{"compound": "LaZnInS₃", "space_group": "Pnma, no. 62", "method": "r2SCAN", "⟨V_Bader⟩(La) [Å3]": 21.1, "⟨V_Bader⟩(Zn) [Å3]": 12.8, "⟨V_Bader⟩(In) [Å3]": 27.5, "⟨V_Bader⟩(S) [Å3]": 28.1}
{"compound": "C₆H₆ClO₂PSn", "space_group": "P-1, no. 2", "method": "r2SCAN+rVV10", "⟨V_Bader⟩(Sn) [Å3]": 25.4, "⟨V_Bader⟩(H) [Å3]": 7.2, "⟨V_Bader⟩(C) [Å3]": 11.4, "⟨V_Bader⟩(P) [Å3]": 4.4, "⟨V_Bader⟩(O) [Å3]": 16.2, "⟨V_Bader⟩(Cl) [Å3]": 31.2}
{"compound": "Y₄CoBi", "space_group": "P2₁/c, no. 14", "method": "r2SCAN", "⟨V_Bader⟩(Y) [Å3]": 20.7, "⟨V_Bader⟩(Co) [Å3]": 35.9, "⟨V_Bader⟩(Bi) [Å3]": 44.5}
{"compound": "K₃HoTm₂S₆", "space_group": "C2/m, no. 12", "method": "r2SCAN+rVV10", "⟨V_Bader⟩(K) [Å3]": 20.4, "⟨V_Bader⟩(Ho) [Å3]": 15.2, "⟨V_Bader⟩(Tm) [Å3]": 14.4, "⟨V_Bader⟩(S) [Å3]": 32.0}
{"compound": "SrPdAuSi2", "space_group": "I-4m2", "method": "r2SCAN", "⟨V_Bader⟩(Sr) [Å3]": 17.3, "⟨V_Bader⟩(Pd) [Å3]": 20.3, "⟨V_Bader⟩(Au) [Å3]": 23.3, "⟨V_Bader⟩(Si) [Å3]": 17.3}
{"compound": "C₁₈H₃₂MnN₂O₈P₂", "space_group": "P-1, no. 2", "method": "r2SCAN+rVV10", "⟨V_Bader⟩(N) [Å3]": 13.8, "⟨V_Bader⟩(H) [Å3]": 5.8, "⟨V_Bader⟩(Mn) [Å3]": 10.0, "⟨V_Bader⟩(C) [Å3]": 10.0, "⟨V_Bader⟩(P) [Å3]": 3.5, "⟨V_Bader⟩(O) [Å3]": 16.9}
{"compound": "CsSr(N₃)₃", "space_group": "C2/c, no. 15", "method": "r2SCAN", "⟨V_Bader⟩(Cs) [Å3]": 35.4, "⟨V_Bader⟩(Sr) [Å3]": 17.6, "⟨V_Bader⟩(N) [Å3]": 14.3}
{"compound": "La₄RhZn", "space_group": "F-43m, no. 216", "method": "r2SCAN", "⟨V_Bader⟩(La) [Å3]": 29.0, "⟨V_Bader⟩(Rh) [Å3]": 29.1, "⟨V_Bader⟩(Zn) [Å3]": 29.2}